DFT results

With transition-state theory on HSE06-D3(BJ)//r2SCAN+rVV10, we obtain for TiBr4 adsorbed on a full inhibitor layer of (dimethylamino)trimethylsilane (bound by SiMe3(NMe2) + H* → SiC3H9* + C2H7N; 2.8 per nm²) on amorphous SiO2 with 4.1 OH/nm² (1.45 nm² cell, gas at 10 Pa) (remark: not checked against measurements; one patch of a glass that a learned potential made; the slab has a lower form; with estimated vibrations) a log10 of the equilibrium fractional coverage by the intact molecule at 400 °C, ignoring reactions of -8.8.
Calculations on the reaction O-H* + CoCp2 → O-Co(C5H5)* + CpH (CoCp2 = bis(cyclopentadienyl)cobalt) on amorphous HfO2 with 6.7 OH/nm² (1.19 nm² cell) with HSE06-D3(BJ)//r2SCAN+rVV10 (remark: not checked against measurements; one patch of a glass that a learned potential made) yield an adsorbed-product state energy with respect to the isolated reactants of -0.42 eV.
Calculations on the reaction MoCl5 → MoCl4* + Cl* at a full inhibitor layer of butylphosphonic acid (bound by BuPO3H2 → PC4H10O3* + ½ H2; 5.2 per nm²), less one molecule per cell, on clean c-TaN(100), distorted (1.54 nm² cell, gas at 10 Pa) with transition-state theory on optB88-vdW//r2SCAN+rVV10 (remark: not checked against measurements; each molecule is taken to wait as the bound ion; from a constrained structure, not a true saddle; the adsorbed precursor is ionized, so this holds only at about one per cell; the ideal slab's distortion is peculiar to this cell; the reference layer relaxed to a lower form; the top may be a constrained point on the way into the layer; with estimated vibrations) yield an Arrhenius parameter Ea for the rate constant from the adsorbed state at 400 °C of 1.28 eV and a log10 of the surface reaction rate constant relative to the adsorbed state, k in s⁻¹, T = 400 °C of 0.9.
Calculations on tris(acetylacetonato)ruthenium adsorbed on hydroxylated m-ZrO2(-111), bridging OH coverage 4.5 nm⁻² (1.33 nm² cell) with HSE06-D3(BJ)//r2SCAN+rVV10 (remark: not checked against measurements; a lower, reacted state exists) yield an adsorption energy for molecular (undissociated) adsorption, negative if favourable of -1.64 eV.